tetragonal lithium thiogallate [#115] | PBEsol | K0: 51 GPa
rhombohedral In2Ga3Al2As7 [#160] | r2SCAN | electron effective mass: 0.05 m_0
tetragonal Ca3AuSn2 [#123] | r2SCAN | volume: 26.5 Å^3/atom
Al3Co2 [P-3m1] | PET-OMat-S (machine-learned potential) | minimum optical phonon frequency ω_min at the Γ point (imaginary modes negative): 193.6 cm^-1
tetragonal MgAl2GeN4 [#121] | PBEsol | volume: 11.1 Å^3/atom
In2BAs2Sb [Imm2] | PET-OMat-S+D3(BJ) (machine-learned potential) | G_VRH: 32.80 GPa | VRH Young's modulus: 83.80 GPa | VRH Poisson's ratio: 0.277 | calculated Vickers hardness (empirical relation): 4.953 GPa | polycrystalline P-wave velocity: 4.284 km/s | isotropic aggregate VS: 2.378 km/s
tetragonal LaCoNiAs2 [#119] | MACE-MPA-0 (machine-learned potential) | K0: 101 GPa
cubic Mg2ScCu [#216] | MACE-MPA-0 (machine-learned potential) | K0: 56 GPa